Computed values

formula	symmetry	theory	result
tetragonal V7Au	#139	r2SCAN meta-GGA	incompressibility 176 GPa
orthorhombic AuP	#74	r2SCAN meta-GGA	incompressibility 49 GPa
tetragonal Ba2ScZn3Sn4	#115	r2SCAN meta-GGA	intraband plasma frequency 3.78 eV; Fermi velocity vF (rms) 6.98 ×10⁵ m/s; electrical resistivity times electron MFP 29.7 ×10⁻¹⁶ Ω m²; min. plasma freq. 1.28 eV; Drude plasma energy (maximum over directions) 4.54 eV; electrical resistivity times electron mean free path (ρ·λ) for transport along the best axis 22.0 ×10⁻¹⁶ Ω m²
monoclinic AgScCr2O7	#5	r²SCAN+U	shear elastic modulus 32.7 GPa; modulus of elasticity 88.3 GPa; Poisson ratio (ν) 0.35; mass density 4.14 g cm⁻³; bulk modulus of elasticity 95.3 GPa; Ranganathan–Ostoja-Starzewski anisotropy index 1.1
CsRb2AlSb2	Ibam	r²SCAN+rVV10 shifted to the HSE06 gap	n∞ 2.64; ε_inf 6.95; RI at 589 nm 2.90; static electronic birefringence 0.162; birefringence at 589 nm 0.561; threshold energy for direct absorption of 1 per micrometer 1.47 eV
cubic SrLaAgGe	#216	r2SCAN meta-GGA	real part of the dielectric function at 633 nm 6.9; imaginary part of the dielectric function at 633 nm 19
Cr2GaC	P63/mmc	r2SCAN meta-GGA	L* 77; color coordinate a* -5; yellowness (b*) 8; CIELAB chroma C* 9
triclinic Ta8Nb3W2	#2	r2SCAN meta-GGA	tungsten electric field gradient (Vzz) -2.91 ×10²¹ V/m²; EFG asymmetry parameter η at the W site 0.61
tetragonal La2Ru	#136	r2SCAN meta-GGA	V/N 32.1 Å³ per atom
C28H16Cu2F8N2O10	P-1	r²SCAN+rVV10	effective mass of holes at 6° to the b-axis 8.5 mₑ; effective mass of holes at 9° to the a-axis 48 mₑ
monoclinic SrLa2Ni4Ga2	#12	r2SCAN meta-GGA	magnitude of the La quadrupole coupling constant 41.1 MHz; highest pure quadrupole resonance frequency of lanthanum 8.55 MHz; gallium electric field gradient (Vzz) 9.65 ×10²¹ V/m²; EFG asymmetry parameter η at the Ga site 0.31; magnitude of the Ga quadrupole coupling constant 39.9 MHz; highest pure quadrupole resonance frequency of gallium 20.3 MHz
monoclinic C3H8S2	#14	r²SCAN+rVV10	C 2p electron count per atom (filled states) 3.4; C 2p-band center vs. VBM (occupied states) -5.53 eV; H 1s electron count per atom (filled states) 0.6; H 1s-band center vs. VBM (occupied states) -5.71 eV; S 3p electron count per atom (filled states) 4.2; S 3p-band center vs. VBM (occupied states) -2.69 eV